Q: What does r2SCAN+rVV10 shifted to the HSE06 gap give for C₁₁H₁₅CuN₃O₅ [P1̄]?
A: The direct-transition absorption onset at α = 1 × 10⁴ cm⁻¹ is 4.22 eV, the computed absorption threshold measured from the band-gap energy is 0.80 eV, the direct-transition absorption onset at α = 10 × 10⁴ cm⁻¹ is 4.26 eV, the optical absorption coefficient for vertical transitions at a wavelength of 589 nm is 0.00 per μm and the photovoltaic efficiency limit of a 0.5 μm film from direct optical transitions is 0.2 %.

Task: estimate the r2SCAN result for Pt9In2Bi [P4/mmm].
Answer: average atomic basin volume of platinum from Bader analysis 17.5 Å³, average atomic basin volume of indium from Bader analysis 12.8 Å³ and average atomic basin volume of bismuth from Bader analysis 16.4 Å³

Task: estimate the r2SCAN result for Ca₄Pt₇Ge₆ [Im3̄m].
Answer: G 63.5 GPa, Young's modulus 160 GPa, transverse contraction ratio 0.26, volumetric mass density 10.7 g/cc, hydrostatic bulk modulus 113 GPa and universal anisotropy factor AU 0.17

Task: estimate the r2SCAN+rVV10 result for MgIrBr6 [C2/m].
Answer: Ir–Br nearest-neighbor distance 2.46 Å and Mg–Br nearest-neighbor distance 2.63 Å

Q: What does r2SCAN give for ordered Ba₀.₅Ca₀.₅Al [Cmcm]?
A: The Vzz(Ba) is -2.74 ×10²¹ V/m², the barium electric field gradient (EFG) asymmetry parameter is 0.43, the magnitude of the Ba quadrupole coupling constant is 15.6 MHz, the Ba NQR frequency ν_NQR (highest line) is 8.04 MHz, the Vzz(Ca) is 0.85 ×10²¹ V/m² and the calcium electric field gradient (EFG) asymmetry parameter is 0.31.

Q: What does r2SCAN give for HfZr₂Sn₄Sb₂ [C2]?
A: The imaginary part of the interband dielectric function at 0.5 eV is 65, the imaginary part of the interband dielectric function at 0.75 eV is 47, the imaginary part of the interband dielectric function at 1 eV is 39, the imaginary part of the interband dielectric function at 1.25 eV is 36, the imaginary part of the interband dielectric function at 1.5 eV is 33 and the imaginary part of the interband dielectric function at 2 eV is 30.

Q: What does r2SCAN shifted to the HSE06 gap give for Ge3O4 [P42/mbc]?
A: The zero-frequency electronic refractive index is 2.14, the electronic dielectric constant is 4.58, the index of refraction n for 589 nm light is 2.23, the static electronic birefringence is 0.053, the birefringence at a wavelength of 589 nm is 0.065 and the Abbe number is 17.

Task: estimate the r2SCAN result for C₇H₃O₂N₂Cl [P1̄].
Answer: bandgap (r2SCAN, SOC not included) 2.83 eV

Task: estimate the r2SCAN result for Ca₂Pt₄SnSb₃ [P4̄m2].
Answer: average atomic basin volume of calcium from Bader analysis 14.9 Å³, average atomic basin volume of platinum from Bader analysis 26.2 Å³, average atomic basin volume of tin from Bader analysis 21.2 Å³ and average atomic basin volume of antimony from Bader analysis 23.0 Å³

Q: What does r2SCAN give for MgMn₄S₈ [R3̄m]?
A: The cell volume per atom is 19 Å^3/atom.

Task: estimate the r2SCAN result for CuAl [P6/mmm].
Answer: imaginary part of the interband dielectric function at 3 eV 16 and imaginary part of the interband dielectric function at 5 eV 5.4

Q: What does HSE06 give for CH5PO3N2 [P-1]?
A: The computed Eg^dir is 5.78 eV and the computed electronic band gap Eg with SOC included is 5.78 eV.

Q: What does r2SCAN give for PdPtZn [Cmcm]?
A: The average interband ε₂ between 800 and 2500 nm is 22.

Q: What does r2SCAN give for Ta₆Cr₅Mn [Immm]?
A: The 5d-projected local density of states at the Fermi level per eV per tantalum atom is 0.42, the 3d-projected local density of states at the Fermi level per eV per chromium atom is 0.89 and the 3d-projected local density of states at the Fermi level per eV per manganese atom is 0.53.

Q: What does r2SCAN give for Y3Co2Sn4 [C2/m]?
A: The Sn 5p electron count per atom (filled states) is 3.0 and the occupied Sn 5p band centre relative to EF is -2.83 eV.

Task: estimate the r2SCAN result for TiV [Pm].
Answer: 3d-projected local density of states at the Fermi level per eV per titanium atom 0.94 and 3d-projected local density of states at the Fermi level per eV per vanadium atom 0.59

Q: What does r2SCAN+rVV10 give for Co(CH4N2S)2(SCN)2 [P-1]?
A: The elastic modulus c44 is 14.8 GPa, the elastic modulus c55 is 15.6 GPa, the elastic modulus c66 is 12.3 GPa, the elastic modulus c14 is -1.2 GPa, the elastic modulus c15 is 0.0 GPa and the elastic modulus c16 is -2.4 GPa.

Q: What does r2SCAN give for Ti₆TaIn₅ [Cmmm]?
A: The Fermi-level DOS including spin-orbit effects is 0.53 per eV per atom.

Task: estimate the r2SCAN result for Pd₂Ag₂Al [I4/mmm].
Answer: free-carrier plasma frequency 6.70 eV, root-mean-square Fermi velocity 10.9 ×10⁵ m/s, bulk resistivity × electron mean free path 12.8 ×10⁻¹⁶ Ω m², minimum plasma frequency 6.22 eV, ħω_p (max) 7.58 eV and ρλ product along the best axis 11.0 ×10⁻¹⁶ Ω m²

Task: estimate the r2SCAN result for SrCaAuSi₃ [Fmmm].
Answer: G 52.3 GPa, Young's modulus 127 GPa, transverse contraction ratio 0.21, volumetric mass density 5.04 g/cc, hydrostatic bulk modulus 68.7 GPa and universal anisotropy factor AU 0.82

Task: estimate the r2SCAN+U result for Ac₃CoO₆ [Cmc2₁].
Answer: cell volume per atom 17 Å^3/atom

Q: What does r2SCAN+rVV10 give for BiIn₂GaI₆ [R3]?
A: The E_f is -0.4 eV per atom.

Task: estimate the r2SCAN result for La₄RuPt₂ [Pbam].
Answer: imaginary part of the interband dielectric function at 3 eV 12 and imaginary part of the interband dielectric function at 5 eV 7.5

Q: What does r2SCAN give for SrIrGeSi₂ [I4mm]?
A: The real part of the dielectric function at 633 nm is -9.2 and the imaginary permittivity ε″ at 633 nm is 15.